Calculated properties

At the HSE06 on r2SCAN geometries level, an O atom (bonded to 3 Ga at 1.85 to 1.87 Å) in In-Ga-Zn oxide (amorphous, 3:2:1 metal atomic ratio) (pristine structure from quench run 1) (remark: such values missed their lab check; a learned potential made the glass) shows a ¹⁷O NMR quadrupolar coupling parameter C_Q of 4.95 MHz.

At the DFT-r2SCAN level, Ti migration by the vacancy mechanism in MgO in Fm-3m (path: the lowest for long-range travel, on Mg's site, paired with a vacancy of Mg, charge 0) (remark: a rival form or path lies close; not checked against measurements) shows an energy barrier to migration with the cell volume changed hydrostatically by -1.5% of 3.251 eV, an energy barrier to migration with the cell volume changed hydrostatically by +1.5% of 2.995 eV, an Em at -2% biaxial (001) in-plane strain, most favourable orientation of 3.302 eV, an Em at +2% biaxial (001) in-plane strain, most favourable orientation of 2.808 eV, a lowest migration barrier over all orientations with uniaxial stress along [110] giving -1% strain of 3.130 eV and a lowest migration barrier over all orientations with uniaxial stress along [110] giving +1% strain of 2.965 eV.